ScTaB4 (Pmmm), under -1.5% of biaxial strain in the (001) plane ({10-10} on the underlying hexagonal axes) / GGA-PBEsol / near-Fermi-level density of states (DOS, window half-width ≈ 0.4 eV) 0.111 states/eV per atom
Cu2Al3 (P-3m1) / DFT-LDA / formation energy from the elements -0.21 eV atom⁻¹
copper thallium telluride (Cu2TlTe2) (I4/mmm) / DFT-LDA / near-Fermi-level density of states (DOS, window half-width ≈ 0.4 eV) 0.346 states/eV per atom
Cs2PdI2F4 (C2/m), (100) surface, 17.7 Å film / GGA-PBE / average nearest-neighbor distance ⟨d_NN⟩ 2.388 Å / distance between the top and bottom atomic planes of the slab 16.36 Å / minimum atomic pair distance r_min 1.965 Å